Task: estimate the r²SCAN result for orthorhombic CoNi<sub>5</sub> (space group Cmmm).
Answer: Fermi-level density of states 0.95 per eV per atom